r2SCAN+rVV10 run on AgTeSe3 [C2/m] finished: absorption cross section per unit volume of a small sphere in water from 400 to 700 nm = 8.8 μm²/μm³, absorption cross section per unit volume of a small sphere in water from 700 to 1350 nm = 1.4 μm²/μm³
DFT (r2SCAN) run on SrPt4ZnSb [R-3] finished: absorption cross section per unit volume of a small sphere in water from 400 to 700 nm = 15 μm²/μm³, absorption cross section per unit volume of a small sphere in water from 700 to 1350 nm = 3.8 μm²/μm³
DFT (r2SCAN) run on MgCrZn4 [F-43m] finished: absorption cross section per unit volume of a small sphere in water from 400 to 700 nm = 9.9 μm²/μm³, absorption cross section per unit volume of a small sphere in water from 700 to 1350 nm = 4.6 μm²/μm³
r2SCAN+rVV10 run on AgPd4Te8 [F-43m] finished: absorption cross section per unit volume of a small sphere in water from 400 to 700 nm = 21 μm²/μm³, absorption cross section per unit volume of a small sphere in water from 700 to 1350 nm = 5.5 μm²/μm³
DFT (r2SCAN) run on AgRuO3 [Pmmm] finished: absorption cross section per unit volume of a small sphere in water from 400 to 700 nm = 16 μm²/μm³, absorption cross section per unit volume of a small sphere in water from 700 to 1350 nm = 11 μm²/μm³
DFT (r2SCAN) run on TaMo3 [P21/m] finished: absorption cross section per unit volume of a small sphere in water from 400 to 700 nm = 9.9 μm²/μm³, absorption cross section per unit volume of a small sphere in water from 700 to 1350 nm = 3.8 μm²/μm³
DFT (r2SCAN) run on ZrTi4Ni2 [Cmmm] finished: absorption cross section per unit volume of a small sphere in water from 400 to 700 nm = 14 μm²/μm³, absorption cross section per unit volume of a small sphere in water from 700 to 1350 nm = 4.2 μm²/μm³
DFT (r2SCAN) run on Y2Cu5Al5 [Pmmm] finished: absorption cross section per unit volume of a small sphere in water from 400 to 700 nm = 13 μm²/μm³, absorption cross section per unit volume of a small sphere in water from 700 to 1350 nm = 6.8 μm²/μm³